Calculated properties

With DFT-r2SCAN, we obtain for Rb2ZrCl4Br2 (space group I4/m) (remark: doubtful) a hole effective mass (harmonic mean over directions) of 1.893 m0.
With DFT-r2SCAN, we obtain for VFe<sub>4</sub>AlSi<sub>2</sub> (space group R-3m) a hole effective mass (harmonic mean over directions) of 0.552 m0.
Calculations on Al6S2OSe6 (space group Imm2) with DFT-r2SCAN yield a hole effective mass (harmonic mean over directions) of 1.982 m0 and an energy relative to the composition-weighted average of Al<sub>2</sub>SSe<sub>2</sub> and Al<sub>2</sub>OSe<sub>2</sub> in their Imm2 forms of 0.668 meV per atom.
Calculations on HgSnSe (space group P3m1) with TASK yield a hole effective mass (harmonic mean over directions) of 0.560 m0.
Calculations on Cu2I4BrCl (space group Pm) with DFT-r2SCAN yield a hole effective mass (harmonic mean over directions) of 1.550 m0, a shear modulus (VRH average) of 9.36 GPa, a Hill-averaged Young's modulus of 23.94 GPa, an energy relative to the composition-weighted average of CuI<sub>2</sub>Br and CuI<sub>2</sub>Cl in their P21/m forms of 1.877 meV per atom, a Poisson's ratio (Hill) of 0.278 and a polycrystalline longitudinal sound velocity of 2.491 km s⁻¹.
With DFT-PBEsol, we obtain for InGa<sub>3</sub>Al<sub>2</sub>AsSb<sub>5</sub> (space group P1) (remark: doubtful: the gap is so narrow that the bands may be inverted) a hole effective mass (harmonic mean over directions) of 0.054 m0.
Calculations on SrIn<sub>2</sub>I<sub>4</sub> (space group C2/m) with DFT-PBEsol yield a hole effective mass (harmonic mean over directions) of 1.342 m0, a shear modulus (VRH average) of 5.40 GPa, a Hill-averaged Young's modulus of 13.90 GPa, a Poisson's ratio (Hill) of 0.286 and a polycrystalline longitudinal sound velocity of 1.945 km s⁻¹.
Calculations on ScIn<sub>2</sub>N<sub>3</sub> (space group P-3m1) with DFT-r2SCAN yield a hole effective mass (harmonic mean over directions) of 0.429 m0.
With DFT-PBEsol, we obtain for CdZn<sub>4</sub>Se<sub>2</sub>Te<sub>3</sub> (space group Cm) a hole effective mass (harmonic mean over directions) of 0.182 m0.
Calculations on a sheet of HfSn2S4Se2 (space group C2/m) (1 layer) with optB86b-vdW yield a hole effective mass (harmonic mean over directions) of 0.222 m0.
Calculations on CuAg<sub>2</sub>TaSSe<sub>3</sub> (space group Cm) with DFT-PBEsol yield a hole effective mass (harmonic mean over directions) of 0.745 m0, a shear modulus (VRH average) of 15.91 GPa, a Hill-averaged Young's modulus of 40.72 GPa, a highest Gamma-point phonon wavenumber of the calculated cell of 386.3 cm-1, an energy relative to the composition-weighted average of Ag<sub>3</sub>TaSSe<sub>3</sub> and Cu<sub>3</sub>TaSSe<sub>3</sub> in their R3m forms of -7.312 meV per atom and a Poisson's ratio (Hill) of 0.280.
With HLE16, we obtain for a sheet of AgC4N3 (space group Ima2) (2 layers) a hole effective mass (harmonic mean over directions) of 6.017 m0.
Calculations on Pb2CdSe2Te (space group P-3m1) with TASK yield a hole effective mass (harmonic mean over directions) of 0.457 m0.
With MS2, we obtain for Cd<sub>3</sub>HgSe<sub>4</sub> (space group Amm2) a hole effective mass (harmonic mean over directions) of 0.116 m0.
With DFT-r2SCAN, we obtain for RbNaZnS<sub>2</sub> (space group C2/c) a hole effective mass (harmonic mean over directions) of 0.993 m0.
With DFT-PBEsol, we obtain for SrMgZnSb<sub>2</sub>O<sub>8</sub> (space group P3) (remark: doubtful) a hole effective mass (harmonic mean over directions) of 5.859 m0.
Calculations on InGaAlP3 (space group Cc) with DFT-r2SCAN yield a hole effective mass (harmonic mean over directions) of 0.270 m0.
With DFT-r2SCAN, we obtain for CdHgMgO<sub>3</sub> (space group Cc) a hole effective mass (harmonic mean over directions) of 0.526 m0 and an energy relative to the composition-weighted average of Hg<sub>2</sub>MgO<sub>3</sub> and Cd<sub>2</sub>MgO<sub>3</sub> in their Cmc21 forms of -2.602 meV per atom.
Calculations on Ca<sub>4</sub>AlGa<sub>3</sub>As<sub>4</sub>O<sub>4</sub> (space group Cm) with DFT-PBEsol yield a hole effective mass (harmonic mean over directions) of 0.226 m0 and an energy relative to the composition-weighted average of CaAlAsO and CaGaAsO in their P63mc forms of 0.913 meV per atom.
Calculations on Sb<sub>3</sub>As<sub>5</sub>Se<sub>12</sub> (space group Pm) with SOGGA (remark: doubtful) yield a hole effective mass (harmonic mean over directions) of 0.711 m0.
Calculations on Bi<sub>2</sub>As<sub>2</sub>Se<sub>3</sub>O<sub>4</sub> (space group Amm2) with SCAN+rVV10 (remark: doubtful: the gap is so narrow that the bands may be inverted) yield a hole effective mass (harmonic mean over directions) of 0.363 m0.
Calculations on SrLaAgTe<sub>3</sub> (space group P2<sub>1</sub>/m) with DFT-r2SCAN yield a hole effective mass (harmonic mean over directions) of 0.493 m0, a shear modulus (VRH average) of 18.12 GPa, a Hill-averaged Young's modulus of 46.62 GPa, a Poisson's ratio (Hill) of 0.286, a polycrystalline longitudinal sound velocity of 3.220 km s⁻¹ and a v<sub>t</sub> (polycrystal) of 1.762 km s⁻¹.
With DFT-PBEsol, we obtain for Ba<sub>2</sub>Ag<sub>2</sub>Cu<sub>2</sub>SeS<sub>3</sub> (space group Cm) a hole effective mass (harmonic mean over directions) of 0.560 m0, a shear modulus (VRH average) of 21.87 GPa, a Hill-averaged Young's modulus of 58.32 GPa, a highest Gamma-point phonon wavenumber of the calculated cell of 381.0 cm-1, a Poisson's ratio (Hill) of 0.333 and a polycrystalline longitudinal sound velocity of 3.783 km s⁻¹.
Calculations on NaSrBO<sub>3</sub> (space group C2/m) with DFT-r2SCAN (remark: doubtful) yield a hole effective mass (harmonic mean over directions) of 2.736 m0.
With rVV10, we obtain for a two-dimensional structure of Hf<sub>2</sub>SnS<sub>6</sub> (space group P-31m) (2-layer) a hole effective mass (harmonic mean over directions) of 0.288 m0.
Calculations on BaGeP<sub>2</sub> (space group I-42d) with DFT (LDA) yield a hole effective mass (harmonic mean over directions) of 0.356 m0.
Calculations on Be<sub>2</sub>Ge<sub>2</sub>PSbAs<sub>2</sub> (space group C2) with GAM yield a hole effective mass (harmonic mean over directions) of 0.151 m0, a shear modulus (VRH average) of 50.70 GPa, a Hill-averaged Young's modulus of 119.1 GPa, a highest Gamma-point phonon wavenumber of the calculated cell of 531.5 cm-1, a Poisson's ratio (Hill) of 0.174 and a polycrystalline longitudinal sound velocity of 5.333 km s⁻¹.
Calculations on Ag<sub>2</sub>GeSiS<sub>4</sub> (space group Pmn2<sub>1</sub>) with DFT (LDA) yield a hole effective mass (harmonic mean over directions) of 0.505 m0.
Calculations on Ra<sub>2</sub>SrPo<sub>3</sub> (space group P-3m1) with DFT-PBEsol yield a hole effective mass (harmonic mean over directions) of 0.279 m0, a shear modulus (VRH average) of 15.46 GPa, a Hill-averaged Young's modulus of 39.26 GPa, an elastic tensor component C<sub>11</sub> of 47.45 GPa and an elastic tensor component C<sub>12</sub> of 15.23 GPa.
With TASK, we obtain for Al6AsP5 (space group R3) a hole effective mass (harmonic mean over directions) of 0.499 m0 and a median photon energy of the optical transitions of 6.131 eV.
Calculations on KLi<sub>2</sub>ScSb<sub>2</sub> (space group C2/m) with MS1 yield a hole effective mass (harmonic mean over directions) of 0.378 m0.
With AM05, we obtain for BaCuAgO<sub>2</sub> (space group C2/c) a hole effective mass (harmonic mean over directions) of 0.784 m0 and an energy relative to the composition-weighted average of BaCu<sub>2</sub>O<sub>2</sub> and BaAg<sub>2</sub>O<sub>2</sub> in their I41/amd forms of -8.584 meV per atom.